Computed values

compound & system & method & remark & total energy relative to the wurtzite structure [meV per formula unit] \\
\hline
Li-Y co-doped h-BN-like ZnO (8.33% Li, 8.33% Y of cation sites), constrained to be planar & no applied stress, one SQS realization with cell contents Zn$_{40}$Li$_4$Y$_4$O$_{48}$ & r²SCAN & not checked against measurements & 71.3 \\
Hf-doped zinc-blende ZnO (2.08% of cation sites) with 2.08% compensating cation vacancies & no applied stress, one SQS realization with cell contents Zn$_{46}$HfO$_{48}$ & r²SCAN & not checked against measurements & 26.2 \\
rock salt GaN with Be on 16.7% of the cation sites and Hf on 16.7% of the cation sites & stress-free, one quasi-random Ga32Be8Hf8N48 cell & HSE06 on r²SCAN+rVV10 geometries & the same calculation in r2SCAN+rVV10 missed its lab check & 586.1 \\
zinc blende AlN with Be on 16.7% of the cation sites and Sn on 16.7% of the cation sites & stress-free, one quasi-random Al32Be8Sn8N48 cell & HSE06 on r²SCAN+rVV10 geometries & not checked against measurements & 12.8 \\
zinc blende Al0.67Sc0.33N with Ca on 2.08% of the cation sites and Ti on 2.08% of the cation sites & stress-free, one quasi-random Al30Sc16TiCaN48 cell & r²SCAN & not checked against measurements & 116.7 \\
Li-Si co-doped h-BN-like GaN (2.08% Li, 4.17% Si of cation sites), constrained to be planar & no applied stress, one SQS realization with cell contents Ga$_{45}$Si$_2$LiN$_{48}$ & r²SCAN+rVV10 & not checked against measurements & 471.3 \\
Zn-Sn co-doped h-BN-like GaN (8.33% Zn, 8.33% Sn of cation sites), constrained to be planar & no applied stress, one SQS realization with cell contents Ga$_{40}$Zn$_4$Sn$_4$N$_{48}$ & r²SCAN & not checked against measurements & 428.2 \\
rocksalt-structured AlN with 8.33% of its cation sites taken by In and 8.33% by Y & no applied stress, one SQS realization with cell contents Al$_{40}$In$_4$Y$_4$N$_{48}$ & GGA-PBEsol & the same calculation in r2SCAN+rVV10 missed its lab check & 311.1 \\
Mg-Sn co-doped h-BN-like AlN (16.7% Mg, 16.7% Sn of cation sites), constrained to be planar & no applied stress, one SQS realization with cell contents Al$_{32}$Mg$_8$Sn$_8$N$_{48}$ & r²SCAN+rVV10 & not checked against measurements & 219.6 \\
rocksalt-structured AlN with 12.5% of its cation sites taken by Zn and 12.5% by Sn & no applied stress, one SQS realization with cell contents Al$_{36}$Zn$_6$Sn$_6$N$_{48}$ & DFT-LDA & the same calculation in r2SCAN+rVV10 missed its lab check & 322.8 \\
layered hexagonal (held flat) ZnS with Cd on 8.33% of the cation sites & stress-free, one quasi-random Zn44Cd4S48 cell & r²SCAN & not checked against measurements & 332.5 \\
Zn-Ge co-doped h-BN-like AlN (4.17% Zn, 4.17% Ge of cation sites), constrained to be planar & no applied stress, one SQS realization with cell contents Al$_{44}$Zn$_2$Ge$_2$N$_{48}$ & r²SCAN & not checked against measurements & 262.6 \\
halite-structured Al$_{0.67}$Sc$_{0.33}$N with a cation-site Zn occupancy of 2.08% and an anion-site O occupancy of 2.08% & no applied stress, one SQS realization with cell contents Al$_{31}$Sc$_{16}$ZnN$_{47}$O & DFT-LDA & the same calculation in r2SCAN+rVV10 missed its lab check & 13.1 \\
rocksalt-structured GaN with 12.5% of its cation sites taken by Li and 12.5% by Ta & no applied stress, one SQS realization with cell contents Ga$_{36}$Li$_6$Ta$_6$N$_{48}$ & DFT-LDA & the same calculation in r2SCAN+rVV10 missed its lab check & 349.6 \\
Zn$_{0.67}$Mg$_{0.33}$O in the zinc blende structure with lithium occupying 8.33% of the cation sites and compensating vacancies at 4.17% of the oxygen sites & no applied stress, one SQS realization with cell contents Zn$_{28}$Mg$_{16}$Li$_4$O$_{46}$ & GGA-PBEsol & not checked against measurements & 31.2 \\
rock salt Zn0.67Mg0.33O with Si on 2.08% of the cation sites and compensating vacancies on 2.08% of the cation sites & stress-free, one quasi-random Zn30Mg16SiO48 cell & HSE06 on r²SCAN+rVV10 geometries & the same calculation in r2SCAN+rVV10 missed its lab check & 86.6 \\